We ran DFT-HSE06 on a Cr_In center in bixbyite indium sesquioxide (In site type: 6 × O at mean 2.18 Å, spin polarization 2 μB at q = +1 and 3 μB at q = 0, metastable minimum used for q = +1) (remark: the host also self-traps holes; such barriers missed their lab check, and real ones can be far lower) and found that its Marcus barrier height for hole trapping at the defect with charge 0 is 0.00 eV.

We ran transition-state theory on HSE06-D3(BJ)//r²SCAN+rVV10 on the reaction N-H* + HfCl4 → N-HfCl3* + HCl at a full inhibitor layer of 1,2,4-triazole (bound by triazole + NH2* → C2H2N3* + NH3; 3.4 per nm²) on amorphous Si3N4 with surface densities of 4.3 NH2 and 4.3 NH per nm² (1.16 nm² supercell, gas pressure 10 Pa) (remark: not checked against measurements; its edge-sharing tetrahedra may be unusually reactive; one patch of a glass that a learned potential made; the slab has a lower form; with estimated vibrations) and found that its log10(r_net / s⁻¹) per site at 150 °C, competing reactions neglected is -9.8, its log10(r_net / s⁻¹) per site at 250 °C, competing reactions neglected is -5.5 and its log10(r_net / s⁻¹) per site at 350 °C, competing reactions neglected is -3.6.

When SiGe (F-43m) with Tl replacing 3.12% of the Ge atoms (7.3×10²⁰ cm⁻³) (chemically ordered alloy, periodic neutral impurities, r2SCAN lattice of the undoped host, spin-orbit coupling neglected) is calculated with DFT-r2SCAN (remark: the same calculation in HSE06 missed its lab check), the calculated E_g(doped) − E_g(undoped), taken between host-like band edges is -0.136 eV.

We ran r²SCAN+rVV10 on the (010) 180° domain wall in orthorhombic Pca21 ZrO2 (-1% biaxial strain across the polar axis, wall with polar layers in register and the tetragonal pattern reversed (locally Pbca)) (remark: not checked against measurements) and found that its domain wall energy is -41.7 mJ/m², its areal energy barrier for the whole domain wall to move by one step, oxygen not leaving its cation tetrahedron is 441.8 mJ/m², its field that eliminates the Peierls barrier for rigid wall motion at 0 K, with oxygen retained in its cation tetrahedron is 24 MV/cm, its ΔP across the domain wall with O confined to its cation tetrahedron is 114.3 μC cm⁻² and its domain-wall expansion (wall-normal) is -3 pm.

We ran transition-state theory on rev-vdW-DF2//r²SCAN+rVV10 on trichloro(cyclopentadienyl)hafnium adsorbed on a full inhibitor layer of acetylacetone (enol) (bound by Hacac → C5H7O2* + ½ H2; 2.7 per nm²) on clean W(110) (1.48 nm² supercell, gas pressure 10 Pa) (remark: not checked against measurements; with estimated vibrations) and found that its log10 of the equilibrium fractional coverage of the molecular (non-dissociated) precursor state at 250 °C, ignoring its reactions is -10.2.

When aqueous-phase scission of the silicon–oxygen bond in Si(OH)2F-OSiH3 (a molecular model for SiO2) by the OH⁻ ion (no further explicit waters, etchant at 1 mol/L, associative path) is calculated with DLPNO-CCSD(T)/CBS//B3LYP-D4 plus ωB97M-V/SMD solvation (remark: this method missed its lab check; with so few waters the separated reactants lie too high, so the etchant seems too reactive), the complexation free energy at 25 °C (reactant complex minus separated reactants) is -66.4 kJ mol⁻¹, the relative Gibbs energy of TS1 (Si-O bond forming and H transfer, 25 °C, separated reactants taken as zero) is -8.9 kJ mol⁻¹, the ΔG_IM relative to the sum of the isolated reactants (adduct intermediate, T = 25 °C) is -78.2 kJ mol⁻¹, the ΔG‡(TS2) with respect to the separated reactants for Si–O bond scission at 25 °C is -34.6 kJ mol⁻¹ and the ΔG(separated reactants → product complex) at 25 °C is -57.5 kJ mol⁻¹.

We ran HSE06+rVV10 on r²SCAN+rVV10 geometries on one Bi atom on free-standing pristine monolayer 1T-PtS2 (remark: not checked against measurements) and found that its trans-sheet penetration energy barrier measured from the as-landed position is 3.14 eV.

When an O atom (bonded to 3 In and 1 Zn; 3.24 Å from the defect) at an O vacancy holding two H (charge 0; as two H on metals; the missing O was bonded to 3 In and 1 Zn; nearest metals In at 2.0 Å, In at 2.5 Å, Zn at 2.5 Å, In at 2.7 Å and In at 2.8 Å) in amorphous mixed oxide of indium, gallium and zinc in the atomic proportions 5:1:3 is calculated with DFT-r2SCAN (remark: such values missed their lab check; a learned potential made the glass; includes a lasting rearrangement of the glass), the ¹⁷O quadrupole coupling C_Q (eQV_zz/h) is 1.36 MHz and the quadrupolar asymmetry is 0.72.